Computed values

1. Hf(NMe2)4 adsorbed on amorphous Si2N2O with 1.7 NH2, 3.4 OH and 3.4 NH per nm², coverage 0.85 × 10¹⁴ cm⁻², molecular state: r2SCAN+rVV10 (remark: one small patch, and a learned potential made the glass; the surface is metastable, as it has a lower form) d_min(Hf_ads-O_surf) 2.69 Å, length of the shortest O-H···N H-bond, measured from the surface H atom to the acceptor 1.66 Å, largest change in Hf-N bond length on adsorption 0.062 Å, largest change in C-N bond length on adsorption 0.016 Å
2. Hf(OiPr)4 adsorbed on amorphous SiO2 with 4.1 Si-CH3 per nm², coverage 0.34 × 10¹⁴ cm⁻², molecular state: r2SCAN+rVV10 (remark: one small patch, and a learned potential made the glass; at best metastable, as a reacted form is lower in r2SCAN+rVV10) d_min(Hf_ads-O_surf) 2.96 Å, largest change in Hf-O bond length on adsorption 0.036 Å, largest change in C-O bond length on adsorption 0.016 Å
3. HfF4 adsorbed on Ru(0001), with a quarter layer of O in hcp hollows (2×2), coverage 0.99 per nm², intact: vdW-DF2 d_min(Hf_ads-O_surf) 2.28 Å
4. HfI4 adsorbed on Mo(110)-(2×1)-O with 0.5 ML O in threefold hollows, coverage 0.89 × 10¹⁴ cm⁻², molecular state: vdW-DF2 d_min(Hf_ads-O_surf) 2.08 Å
5. HfI4 adsorbed on Si(100)-(2×1), with one OH and one H on each dimer, and every OH on the same side of the row, coverage 0.85 per nm², intact: r2SCAN+rVV10 d_min(Hf_ads-O_surf) 2.17 Å, length of the shortest O-H···I H-bond, measured from the surface H atom to the acceptor 2.64 Å, largest change in Hf-I bond length on adsorption 0.153 Å
6. HfF4 on O-capped TiN(111), one full O layer on the next layer's N sites, coverage 1.08 × 10¹⁴ cm⁻², molecular state: r2SCAN+rVV10 (remark: partly dissociated, with a bond stretched by over 18%; an idealized termination; at best metastable, as a reacted form is lower in r2SCAN+rVV10; a bond of the surface opens) d_min(Hf_ads-O_surf) 2.07 Å, d_min(F_ads-Ti_surf) 1.87 Å, largest change in Hf-F bond length on adsorption 0.439 Å